According to r2SCAN, H3 Zr2 (P42/mcm, no. 132) has a ΔEf of -0.57 eV per atom.